Simulation summary

Task: estimate the HSE06-D3(BJ)//r²SCAN+rVV10 result for the reaction O-H* + Hf(MeCp)2Me2 → O-Hf(MeCp)2Me* + CH4 (Hf(MeCp)2Me2 = dimethylbis(methylcyclopentadienyl)hafnium) at a full inhibitor layer of acetic acid (bound by AcOH + OH* → C2H3O2* + H2O; 3.4 per nm²), less one molecule per cell, on amorphous SiO2 with 4.1 OH per nm² (1.45 nm² cell) (remark: not checked against measurements; an unconfirmed saddle; one patch of a glass that a learned potential made; the slab has a lower form).
Answer: transition-state energy referenced to the reactants at infinite separation -0.12 eV, activation barrier from the adsorbed state 0.74 eV and transition-state destabilization by the inhibitor (positive if raised), inhibited minus uninhibited surface at their respective best sites 0.47 eV

Q: What does CCSD(T)//PBE0-D3(BJ) give for the gas-phase reaction Ti(OMe)3(OiPr) → Ti(OH)(OMe)3 + propene (remark: not checked against measurements)?
A: The ΔH^‡(298 K), single step is 249.6 kJ/mol.

Task: estimate the rev-vdW-DF2 result for Ta(CH3C(CH2)CH3)(CH3)3Cl adsorbed on Al-terminated Al3Ta(110).
Answer: adsorbate net charge from Bader charge analysis -2.60 e, adsorption-induced work function shift Δφ for a surface area of 1.4 nm² per adsorbate 0.29 eV and wavenumber of the stiffest harmonic adsorbate mode 3041 cm-1

Task: estimate the TASK on r²SCAN geometries result for 4H-SiC (P63mc) with As on 0.781% of the Si sites (3.8×10²⁰ cm⁻³) (periodic array of neutral dopants, site beside 4 C (quasi-cubic), at the undoped r2SCAN lattice, site symmetry 3m, no spin-orbit coupling) (remark: the same calculation in HSE06 missed its lab check; another form is close in energy, and other methods may prefer it).
Answer: computed Δ(E_C − E_V) of the pristine host with the same density n of jellium-compensated electrons -0.010 eV, m*_opt (undoped host + jellium, same electron concentration) 0.390 m₀ and unscreened Drude plasma energy with the dopants replaced by jellium at the same free-electron density 1.16 eV

Task: estimate the transition-state theory on ωB97M-V//r²SCAN+rVV10 result for isopropoxodimethylaluminium adsorbed on a full inhibitor layer of aniline (bound by aniline + OH* → C6H6N* + H2O; 4.5 per nm²) on a-Al2O3 (7.2 OH/nm²) (slab cell with a surface area of 1.11 nm²) (remark: not checked against measurements; one patch of a glass that a learned potential made; the slab has a lower form; with estimated vibrations).
Answer: log10[k_des,mol (s⁻¹)] at 150 °C 11.7 and log10[k_des,mol (s⁻¹)] at 250 °C 12.8

Task: estimate the r²SCAN with semicore states result for a Zn atom (bonded to 4 O at 1.91 to 2.01 Å) in a-InGaZnO (In:Ga:Zn = 1:3:6) (defect-free, melt-quenched sample 4) (remark: such values missed their lab check; a learned potential made the glass).
Answer: electric quadrupole interaction constant C_Q(⁶⁷Zn) -18.2 MHz

Task: estimate the transition-state theory on r²SCAN+rVV10 result for the reaction O-H* + HfI4 → O-HfI3* + HI at a full inhibitor layer of butylphosphonic acid (bound by BuPO3H2 + OH* → PC4H10O3* + H2O; 3.3 per nm²) on amorphous HfO2 with 6.7 OH per nm² (1.19 nm² cell, gas at 10 Pa) (remark: not checked against measurements; from a constrained structure, not a true saddle; one patch of a glass that a learned potential made; the true top may be higher; with estimated vibrations).
Answer: log10 of the net rate per site in s⁻¹ at 150 °C, ignoring competing reactions -8.8, log10 of the net rate per site in s⁻¹ at 250 °C, ignoring competing reactions -7.5 and log10 of the net rate per site in s⁻¹ at 350 °C, ignoring competing reactions -6.6

Task: estimate the HSE06 on r²SCAN geometries result for an O atom (bonded to 1 In, 1 Ga and 1 Zn; 2.82 Å from the defect) at an O vacancy holding one H (charge +1; as H on metal; the missing O was bonded to 2 In, 1 Ga and 1 Zn; nearest metals Ga at 2.0 Å, In at 2.0 Å, In at 2.5 Å, Zn at 2.8 Å and Zn at 3.5 Å) in amorphous InGaZnO4 with a low mass density of 4.75 g cm⁻³ (remark: such values missed their lab check; a learned potential made the glass).
Answer: ¹⁷O quadrupolar coupling constant C_Q 5.70 MHz

Q: What does B2GP-PLYP-D3(BJ)//ωB97X-D3(BJ) give for the gas-phase dissociative ionization e⁻ + Hf(SiMe3)(OMe)3 → Hf(SiMe3)(OMe)2⁺ + OCH3 + 2 e⁻ (remark: not checked against measurements)?
A: The thermochemical onset at 0 K is 11.14 eV.

Q: What does PBEsol give for a (001)-oriented anatase TiO2/GeO2 superlattice (2/2 cation monolayers per period, unstressed, P21/m phase, axes as in the undistorted anatase cell, a ≤ b) (remark: the same calculation in PBEsol on the r2SCAN+rVV10 structure missed its lab check)?
A: The high-frequency dielectric constant along a is 5.37, the electronic dielectric constant ε_∞ along b is 5.37 and the high-frequency dielectric constant along c is 5.17.

Q: What does r²SCAN ΔSCF on r²SCAN+rVV10 geometries give for a surface W atom (bonded to 10 W, and to 2 C of the adsorbate; 0.1 Å below the adsorbate-free surface's top heavy atom) beside intact adsorbed Mo(CO)6 on clean W(110) surface (θ = 0.88 nm⁻²) (remark: its lab check passed, but had no case like this; at best metastable, as a reacted form is lower)?
A: The W 4f7/2 XPS peak position on a Fermi-referenced binding-energy scale calibrated with one measured line is 30.96 eV, the W 4f7/2 core-level shift with respect to the substrate line is -0.43 eV, the initial-state part of BE(W 4f7/2) − BE(substrate W 4f7/2) is -0.37 eV and the final-state component of the W 4f7/2 CLS (referenced to the substrate line) is -0.06 eV.

Q: What does PBEsol on r²SCAN+rVV10 geometries give for a coherent rutile TiO2/GeO2 multilayer with periodic (110) stacking (1 and 3 cation planes in turn, stress-free, space group Pmmm, the ideal rutile cell's axes a ≤ b) (remark: not checked against measurements)?
A: The ⟨Z*_aa⟩ of Ti is 5.22 e, the avg. Ti Born effective charge (BEC, bb component) is 5.22 e, the Born effective charge along c averaged over all Ti ions is 7.63 e, the ⟨Z*_aa⟩ of Ge is 4.37 e, the avg. Ge Born effective charge (BEC, bb component) is 4.37 e and the Born effective charge along c averaged over all Ge ions is 4.44 e.

Task: estimate the r²SCAN+rVV10 result for a C atom (bonded to 3 H and C; one of 6 alike) of gaseous tris(diethylamido)gallium (Ga(NEt2)3) (free molecule).
Answer: r(C-H) 1.09 Å and interatomic distance between bonded C atoms 1.53 Å

Q: What does RPBE ΔSCF on r²SCAN+rVV10 geometries give for a C atom (in C3H8N; bonded to 3 H and N) of the adsorbed product of the step Hf(NEtMe)4 → Hf(NEtMe)3* + NEtMe* on clean (100)-oriented TiN surface (θ = 0.86 nm⁻²) (remark: its lab check passed, but had no case like this; the product may have lower forms; the hole is probably overscreened in this small cell)?
A: The C 1s XPS peak position on a Fermi-referenced binding-energy scale calibrated with one measured line is 286.17 eV.

Q: What does r²SCAN+rVV10 give for one CO2 molecule in amorphous carbon-doped silicon oxide (SiCOH) with a methyl/Si molar ratio of unity (represented by Si22C22O33H66) (lowest-energy site in one cell, centered 2.42 Å from the nearest atom of the pristine glass, shortest contact O–H 2.48 Å) (remark: not checked against measurements; the glass is a bond-switching model)?
A: The solution energy E_sol (gas-phase reference, negative = bound) is -0.42 eV and the vibrational zero-point contribution to the solution energy E_sol is 0.02 eV.

Task: estimate the PBEsol on HSE06 geometries result for the complex formed by O in an interstitial position and substitutional Pt (O_i–Pt_Si) in diamond cubic silicon (Fd-3m, No. 227) (charge -1, spin 1/2, about Cs symmetry, nucleus: O with 2 Si at 1.61 to 1.63 Å, part of the defect, 3.02 Å from the atom with the most spin) (remark: not a gapped ground state in this method; sensitive to the k-mesh).
Answer: ¹⁷O A_iso -0.41 MHz, anisotropic part b of the ¹⁷O hyperfine interaction (A∥ = a_iso + 2b) -0.04 MHz, nuclear quadrupole coupling constant of ¹⁷O -4.89 MHz and net unpaired spin inside the atomic Voronoi polyhedron 0.003 electrons